Calculated properties

At the r2SCANh level, orthorhombic CuZn3InS5 in No. 20 (remark: without LO-TO splitting) shows a maximum zone-center phonon frequency (no LO-TO splitting) of 354 cm⁻¹.
At the RPBE level, the (0001) face of hexagonal Cu3In in No. 194 (remark: relaxed again to a volume 8% larger than its try's) shows a DFT (RPBE) adsorption energy for S* of -0.91 eV.
According to r2SCAN, B3 AlP has a r2SCAN electronic dielectric constant of 7.33. When it is measured, the electronic permittivity is 7.5 (sphalerite, derived from refractive index measurements).
At the time-dependent r2SCAN level, monoclinic Cu(BF4)F in No. 15 shows a main peak position of the TDDFT energy-loss function of 25.5 eV.
At the r2SCAN level, orthorhombic NaZnAl in No. 74 shows an average screening-induced shift of the aluminum 2p3/2 level of -0.08 eV.
According to r2SCAN+rVV10, hexagonal Au2InGa2 in No. 194 has a net magnetic moment μ of 0.0 μ_B/atom.
At the r2SCAN+rVV10 level, tetragonal Hf3Se2 in No. 139 shows a transport spin polarisation Pt (negative for minority spin) of 0.00 %, a √⟨v_F²⟩ of 5.89 10⁵ m/s, a ħω_p (minimum over directions) of 1.42 eV, a ρλ product of 23.0 10⁻¹⁶ Ω m², a minimum ρλ over the transport axes of 16.3 10⁻¹⁶ Ω m² and a product of bulk resistivity and mean free path along the least favourable axis of 125.1 10⁻¹⁶ Ω m².
According to derived from the Boltzmann equation for a metal (on r2SCAN's electron-phonon coupling, with PBEsol's spin-orbit correction), monoclinic Ti4TaC4 in No. 12 (spin-orbit: if heavy) has a weight resistivity due to phonon scattering (T = 300 K) of 144.1 μΩ cm g/cm³.
At the the Boltzmann equation for a metal (r2SCAN, scaled by Ziman's formula, with PBEsol's spin-orbit correction) level, trigonal Ti2Ta3Mo4 in No. 164 shows a phonon-limited resistivity at 77 K from the Ziman formula (r2SCAN, including any spin-orbit correction) of 4.54 micro-ohm cm.
At the r2SCAN level, orthorhombic LiBaGe2 in No. 62 shows a net magnetic moment μ of 0.0 μ_B/atom.
At the r2SCAN with the coupling to phonons level, tetragonal YNiC in No. 131 shows an electronic specific heat coefficient γ calculated with r2SCAN of 2.90 mJ/(mol K²).
At the r2SCAN level, monoclinic Sc5TiN6 in No. 12 shows an average volume per atom of 11 Å3/atom.
According to HSE06+D3, tetragonal CdZnPb2As4 in No. 82 has a density of 6.86 g/cm³ and an energy above the convex hull of competing phases of 128 meV atom⁻¹.
According to r2SCAN, Cu2GeTeS2 in Cc has an average volume per atom of 21 Å3/atom.
At the linear response in r2SCAN level, hexagonal Sc2AsSe in No. 194 shows an electron-phonon coupling constant λ (r2SCAN) of 0.28.
According to perturbation theory (r2SCAN), Ag2ZnSiTe4 in I-4 (temperature: 600, bands: hse06, carriers: holes, doping: 19) has an electronic contribution to the dielectric constant as entered in AMSET of 9.2.